crystal & space group & system & functional & surface energy per unit area [J m-2] \\
\hline
TaFeAs & F-43m & (110) surface, no spin & DFT-r2SCAN & 2.43 \\
(0 1 0) orthorhombic GePb2Y surface & Cmcm, orthorhombic & - & DFT (LDA) & 0.48 \\
(10-11) rhombohedral Al2C5Hf7 surface & R-3m, rhombohedral & - & DFT-r2SCAN & 2.32 \\
(0001) trigonal MoSeTe surface & P-3m1, trigonal & - & r2SCAN+D4 & 0.16 \\
(1 1 1) cubic HgK2Te surface & Fm-3m, cubic & - & r2SCAN+rVV10 & 0.29 \\
(0 1 0) orthorhombic AsCa3N surface & - & - & DFT-r2SCAN & 0.88 \\
(0 1 -1) triclinic Be4Cd15InS20 surface & P1, triclinic & - & DFT-r2SCAN & 0.57 \\
(01-15) delafossite silver indium oxide surface & R-3m, rhombohedral & - & DFT-r2SCAN & 1.01 \\